First-principles data

Q: What does r2SCAN meta-GGA give for a Zn atom (bonded to 4 O; 2.14 Å from the defect) at an O vacancy (charge +2; the missing O was bonded to 2 Ga and 2 Zn; nearest metals Zn at 2.1 Å, Ga at 2.3 Å, Ga at 2.4 Å, Zn at 2.4 Å and Ga at 2.9 Å) in amorphous InGaZnO4 of low density (5.53 g/cm³) (remark: such values missed their lab check; a learned potential made the glass)?
A: The C_Q (e²qQ/h) of ⁶⁷Zn is -17.3 MHz and the EFG asymmetry parameter η is 0.68.